compound  symmetry  method  r2SCAN plasma energy including any spin-orbit correction [eV]
tetragonal Mg2HfZr2  I4/mmm  the bands' velocities (r2SCAN, with PBEsol's spin-orbit correction)  3.74